Computed values

| Compound | Symmetry | Theory | EFG tensor eigenvalue Vzz for Ba [×10²¹ V/m²] | Electric field gradient asymmetry η at the barium nucleus | Absolute value of eQV_zz/h at the barium nucleus [MHz] | Highest Ba NQR frequency [MHz] | EFG tensor eigenvalue Vzz for Cu [×10²¹ V/m²] | Electric field gradient asymmetry η at the copper nucleus |
|---|---|---|---|---|---|---|---|---|
| orthorhombic Ba2CuS3 | Immm, no. 71 | r²SCAN+rVV10 | -3.75 | 0.53 | 21.4 | 11.2 | -2.58 | 0.96 |